(10-10)-oriented Hf3Cu4Si2 surface (P-62m, No. 189), 16.2 Å film
functional: DFT (r2SCAN)
average nearest-neighbor distance: 2.475 Å
geometric slab thickness excluding atomic radii: 14.96 Å
shortest nearest-neighbor distance: 2.370 Å

Ta2Te3 (C2/m, No. 12), two-dimensional (2D) nanosheet, 1 layer
functional: r2SCAN+D3(BJ)
average nearest-neighbor distance: 2.799 Å
distance between the outermost atomic planes: 4.874 Å
unit-cell edge length a: 3.466 Å
b: 20.51 Å

YScGa, (100) film, about 8 Å thick (on the ordered crystal's own axes), with Cd for the outermost Ga
functional: DFT-PBEsol
average nearest-neighbor distance: 2.878 Å
distance between the outermost atomic planes: 7.344 Å
distance from a substituted site to the nearest host atom in the film: 2.883 Å

(11-20)-oriented ZnHfN2 surface (R-3m, No. 166), 8.3 Å film
functional: hybrid DFT (HSE06)
average nearest-neighbor distance: 1.890 Å
geometric slab thickness excluding atomic radii: 6.881 Å
shortest nearest-neighbor distance: 1.809 Å

(010)-oriented MgZn4O5 surface (Immm, No. 71), 6.4 Å film
functional: hybrid DFT (HSE06)
average nearest-neighbor distance: 2.111 Å
geometric slab thickness excluding atomic radii: 4.298 Å
shortest nearest-neighbor distance: 2.055 Å

CsK2Au2, (100) surface slab, about 10 Å thick (on the ordered crystal's own axes), with Na for the outermost K
functional: DFT-PBEsol
average nearest-neighbor distance: 3.078 Å
distance between the outermost atomic planes: 7.641 Å
distance from a substituted site to the nearest host atom in the film: 2.958 Å

(100)-oriented VPd surface (P4/nmm, No. 129), 13.8 Å film
functional: DFT (r2SCAN)
average nearest-neighbor distance: 2.521 Å
geometric slab thickness excluding atomic radii: 12.36 Å
shortest nearest-neighbor distance: 2.374 Å

(11-20)-oriented Ti4GaAlN2 surface (P-6m2, No. 187), 7.4 Å film
functional: DFT (r2SCAN)
average nearest-neighbor distance: 2.186 Å
geometric slab thickness excluding atomic radii: 5.936 Å
shortest nearest-neighbor distance: 1.940 Å

VMo, (001) surface slab, about 12 Å thick ({100} on the underlying cubic axes), with Cr for the outermost Mo
functional: DFT-PBEsol
remark: doubtful
average nearest-neighbor distance: 2.550 Å
distance between the outermost atomic planes: 10.03 Å
distance from a substituted site to the nearest host atom in the film: 2.476 Å

MgMnP (P4/nmm), (100) surface, 3.7 Å film
functional: DFT (r2SCAN)
average nearest-neighbor distance: 2.457 Å
geometric slab thickness excluding atomic radii: 2.334 Å
shortest nearest-neighbor distance: 2.400 Å

(100)-oriented NbRu5 surface (Cmmm, No. 65), 3.8 Å film
functional: DFT (r2SCAN)
average nearest-neighbor distance: 2.485 Å
geometric slab thickness excluding atomic radii: 2.501 Å
shortest nearest-neighbor distance: 2.464 Å

(001)-oriented YFeAl4 surface (Pmma, No. 51), 20.0 Å film
functional: DFT (r2SCAN)
average nearest-neighbor distance: 2.512 Å
geometric slab thickness excluding atomic radii: 18.22 Å
shortest nearest-neighbor distance: 2.293 Å